First-principles data

Task: estimate the HSE06 result for CuRhRuNb [Pmmm, orthorhombic] (with the lattice vectors of NbRuNiCu).
Answer: density of electronic states g(E) within roughly 0.2 eV on either side of the Fermi level 0.650 states/eV per atom and average Fermi velocity 3.707 10⁵ m/s